Computed values

* clean α-Al2O3(1-102) surface, ordered monolayer of the alcohol C10H5F17O (R-OH → RO* + H*, R = 1H,1H,2H,2H-perfluorodecyl, H* on a surface anion), 3.08 molecules per nm², 3 per cell: rev-vdW-DF2 (remark: this kind of calculation missed its lab check) ML thickness (top atom of uncoated substrate to top atom of film, leaving out H) 11.9 Å
* reaction Mo((CH3)3CN)2(N(CH3)2)2* → Mo((CH3)3CN)2(CH3NCH2)(N(CH3)2)* + H* on Mo(321) precovered with 16.2 B per nm², 1.67 nm² cell: RPBE//rev-vdW-DF2 (remark: the barrier may be far too high, as the path may not begin at the reactant's lowest pose; only an estimate, as no saddle converged; the clean surface's value is doubtful) change in apparent activation energy relative to the clean surface, both measured from the gas phase 0.69 eV
* [Ce(C8H4O4)(H2O)8]+ in aqueous media, tricapped trigonal prismatic, doublet, ligand bound by 1 carboxyl O; ligand, in any protonation state: phthalate: B3LYP-D4/C-PCM with no outer waters maximum harmonic frequency ω_max 3840 cm-1
* MoSi2 in I4/mmm, S trapped at a vacancy of Si, S next to 5 Mo and 9 Si, including the vacancy's formation, S taken from S2 gas, removed Si referred to the pure element: PBEsol on rescaled r2SCAN geometries (remark: not checked against measurements; vacancy energies converge slowly with the cell's size in this crystal) solution energy E_sol excluding zero-point energy 0.62 eV, solution energy with zero-point vibrational energy (ZPVE) evaluated at the r2SCAN level 0.66 eV
* the first transition state in the aqueous oxidation of the Si-C bond of Si(OH)F2-CH2SiH3 (a cluster model of SiC or SiCO) by peracetic acid, 3 further explicit waters, etchant at 1 mol/L, multistep oxidation; at this point: Si-O forms and H transfer: ωB97M-V/SMD//B3LYP-D4 Si–C(leaving group) Wiberg bond index 0.77, IAO charge on the central Si atom 1.89 e, leaving-carbon IAO charge -1.13 e, bond order (Wiberg) of the nascent Si–O bond 0.28
* single H atom on the (110) facet of IrAl terminated by both Al and Ir, precovered with 7.8 H per square nanometre, 1.02 nm² cell: rev-vdW-DF2 total net Bader charge summed over the adsorbate atoms -0.20 e, ΔΦ (after minus before adsorption) -0.09 eV, highest harmonic vibrational frequency of the adsorbate 1965 cm-1
* β-Si3N4, Mg–Ti defect pair (Mg_Si–Ti_Si), charge -1, C1 symmetry: PBEsol at r2SCAN's lattice average Mg–N bond length over 3 bonds to the defect Mg 1.937 Å
* a P vacancy near the interface of Al2O3 on In-terminated InP(001), 1.9 Å into the InP from interface 2, the lower cation-terminated (001) face of InP against Al2O3, at a site bonded to 4 In: TASK (remark: one site in one model; shallow levels aren't counted; the defect moves or rebonds away from this site; includes a wider rearrangement of the stack) preferred charge state in the p-type limit (Fermi level at the InP VBM) 3 e, favored charge state under n-type-limit conditions, E_F = E_C of InP 0.00 e
* SiH3N(CH3)2* → N(CH3)2* + SiH3* on silicon-terminated C54-TiSi2(111) with 17.6 preadsorbed Ti/nm², 1.36 nm² cell: r2SCAN+rVV10//rev-vdW-DF2 (remark: the same calculation in rev-vdW-DF2 missed its lab check on clean surfaces' barriers; the program warned about an electronic state; the clean surface's value is doubtful) change in apparent activation energy relative to the clean surface, both measured from the gas phase -1.91 eV
* Si(110) with a monolayer of H (one on each outermost Si atom), etch step (*Si)(*SiH)2SiH + NF2(g) → (*Si)(*SiH)2Si• + NHF2(g) (NF2• taking H), 1.25 nm² cell: r2SCAN+rVV10 (remark: its k-points omit Γ, so the gap may be too wide) calculated energy gap E_g of the thin slab with its surface states prior to the reaction 2.07 eV, calculated energy gap E_g of the thin slab with its surface states at the transition state 1.07 eV, calculated thin-slab band gap including surface states after the reaction step and removal of any gaseous product 1.21 eV
* amorphous InGaZnO4 surface model (OH coverage = 6.9 nm⁻²), band of the bend of OH bonded to Ga and Hf (the lower in wavenumber of 2 such; one mode per cell) at the reacting site after the step O-HfCl3* + H2O → O-HfCl2(OH)* + HCl (earlier: HfCl4 binds at O-H and loses Cl as HCl), 1.2 nm² cell: PBEsol (remark: not checked against measurements; one small patch, and a learned potential made the glass; other bonds also changed, which the equation doesn't show; the product may have lower forms) out-of-plane IR intensity per cell 26 km/mol
* extra rhodium atom in organosilicate glass (SiCOH) with one methyl group per three Si, charge 0, mean over cells: r²SCAN (remark: not checked against measurements; the glass is a bond-switching model) diffusion barrier for 10 Å of travel starting at the global-minimum site 1.52 eV